| Crystal | Symmetry | Method | Result |
|---|---|---|---|
| TiVSi4 | F222, no. 22 | r2SCAN | mass density 4.43 g/cc; ΔE vs. competing phases 29 meV atom⁻¹; cohesive energy 5.15 eV/atom; total density of states (TDOS) at EF 0.31 per eV per atom |
| Na2Sm3O(BO3)3 | Cm, no. 8 | r2SCAN | mass density 4.91 g/cc; ΔE vs. competing phases 56 meV atom⁻¹ |